* Cs1 Se3 (space group P-1), under uniaxial strain of +2.4% in the [001] direction: r2SCAN meta-GGA (remark: doubtful) direction-averaged hole mass m_h (harmonic mean) 2.702 mₑ
* C8H16N2O8S2 (space group P-1), -0.5% uniaxial strain along [001]: HISS (remark: doubtful) direction-averaged hole mass m_h (harmonic mean) 8.174 mₑ
* 2H-LiTaS2: DFT (PBEsol) direction-averaged hole mass m_h (harmonic mean) 0.612 mₑ
* RbCdCl2Br (space group P4/mmm), +2% uniaxial strain along [001]: DFT (PBEsol) (remark: doubtful) direction-averaged hole mass m_h (harmonic mean) 0.537 mₑ
* C18H16N2O4 (space group P-1), under 3 GPa: r2SCAN+D3(BJ) (remark: doubtful) direction-averaged hole mass m_h (harmonic mean) 3.666 mₑ
* Cd6 S5 Se1 (space group P31m): r2SCAN meta-GGA direction-averaged hole mass m_h (harmonic mean) 0.392 mₑ
* C5FeO5 (space group C2/c), +2% biaxial strain in the (001) plane, other dimensions held: r2SCAN+D3(BJ) (remark: doubtful) direction-averaged hole mass m_h (harmonic mean) 7.377 mₑ
* ordered Sr0.5Ca0.5SO4 (space group R-3): MVS direction-averaged hole mass m_h (harmonic mean) 2.881 mₑ